crystal  space group  theory  remark  mixing enthalpy with respect to Immm Nb5Ru6Pt and Immm Nb5Co6Pt [meV per atom]
PtRu2Co4Nb5  Imm2  PBEsol  doubtful: the cell and its end members may not have kept one structure  -7.524